When vacancy-mediated Cu self-diffusion in BaCu2O2 in I41/amd (ion charge: 1, path: the easiest) is calculated with r2SCAN on a learned potential's paths, the migration barrier is 0.95 eV. We ran r2SCAN with HSE06 band edges on S on Cl's site in Na3OCl in Pm-3m (remark: further charges may be stable) and found that its zero phonon line (electron capture at charge 0) is 2.24 eV, its relaxation energy (electron capture at charge 0) is 1.07 eV, its mean phonon energy (electron capture at charge 0) is 29 meV, its lower bound on the Huang Rhys factor (electron capture at charge 0) is 36.8, its classical barrier to nonradiative capture (electron capture at charge 0) is 0.32 eV and its emission peak if radiative (electron capture at charge 0) is 1.17 eV.